DFT results

With ωB97M-V/SMD//B3LYP-D4 with no outer waters, we obtain for aqueous [TaO(C6H5O7)(OH)2]²⁻ (distorted octahedral, singlet, ligand bound by 1 alcohol O and 2 carboxyl O, protonated at carboxyl O; ligand, in any protonation state: citrate) a highest occupied orbital eigenvalue ε_H of -9.667 eV, a LUMO energy (may be a diffuse state) of 0.870 eV, a solvation free energy (continuum model) of -735.8 kJ/mol and a dipole moment about the center of mass of 6.85 D.
Calculations on [Sr(C₃H₃O₄)(H₂O)₆]+ (solvent: water) (dodecahedral, singlet, ligand bound by 2 carboxyl O, protonated at carboxyl O; ligand, in any protonation state: malonate) with ωB97M-V/SMD//B3LYP-D4 with no outer waters yield a highest occupied orbital eigenvalue ε_H of -10.263 eV, a LUMO energy (may be a diffuse state) of 0.312 eV, a solvation free energy (continuum model) of -400.2 kJ/mol and a dipole moment about the center of mass of 21.80 D.
Calculations on [Sr(HSO₄)(H₂O)₇]+ (solvent: water) (square antiprismatic, singlet, ligand bound by 1 sulfuryl O, protonated at sulfuryl O; ligand, in any protonation state: sulfate) with ωB97M-V/SMD//B3LYP-D4 with no outer waters yield a highest occupied orbital eigenvalue ε_H of -10.526 eV, a LUMO energy (may be a diffuse state) of 0.285 eV, a solvation free energy (continuum model) of -484.5 kJ/mol and a dipole moment about the center of mass of 29.43 D.
With ωB97M-V/SMD//B3LYP-D4 with no outer waters, we obtain for [Ba(C₂H₆O₇P₂)(H₂O)₇]⁰(aq) (tricapped trigonal prismatic, singlet, ligand bound by 2 phosphoryl O, protonated at alcohol O and phosphoryl O ×2; ligand, in any protonation state: 1-hydroxyethane-1,1-diphosphonate) a highest occupied orbital eigenvalue ε_H of -9.739 eV, a LUMO energy (may be a diffuse state) of 0.319 eV, a solvation free energy (continuum model) of -361.3 kJ/mol and a dipole moment of 26.94 D.
Calculations on [Cu(H₂PO₄)₂(H₂O)]⁻ in aqueous solution (trigonal planar, singlet, ligand bound by 2 phosphoryl O, protonated at phosphoryl O ×4; ligand, in any protonation state: phosphate) with ωB97M-V/SMD//B3LYP-D4 with no outer waters yield a highest occupied orbital eigenvalue ε_H of -8.611 eV, a LUMO energy (may be a diffuse state) of 0.594 eV, a solvation free energy (continuum model) of -318.8 kJ/mol and a dipole moment about the center of mass of 12.14 D.
With ωB97M-V/SMD//B3LYP-D4 with no outer waters, we obtain for [Hf(C₂H₅O₂)(OH)(H₂O)₆]²⁺ dissolved in water (dodecahedral, singlet, ligand bound by 1 alcohol O, protonated at alcohol O; ligand, in any protonation state: ethylene glycol) a highest occupied orbital eigenvalue ε_H of -10.226 eV, a LUMO energy (may be a diffuse state) of 0.425 eV, a solvation free energy (continuum model) of -873.1 kJ/mol and a dipole moment about the center of mass of 11.30 D.
Calculations on [Pb(CH₂N₅)(OH)(H₂O)₃]⁰(aq) (roughly square pyramidal, singlet, ligand bound by 1 ring N; ligand, in any protonation state: 5-aminotetrazolate) with ωB97M-V/SMD//B3LYP-D4 with no outer waters yield a highest occupied orbital eigenvalue ε_H of -8.712 eV, a LUMO energy (may be a diffuse state) of 0.717 eV, a solvation free energy (continuum model) of -182.4 kJ/mol and a dipole moment of 12.81 D.
With ωB97M-V/SMD//B3LYP-D4 with no outer waters, we obtain for [Ce(H₂PO₂)(H₂O)₇]²⁺ dissolved in water (dodecahedral, doublet, ligand bound by 1 O; ligand, in any protonation state: hypophosphite) a highest occupied orbital eigenvalue ε_H of -9.164 eV, a LUMO energy (may be a diffuse state) of 0.275 eV, a solvation free energy (continuum model) of -947.9 kJ/mol and a dipole moment about the center of mass of 16.01 D.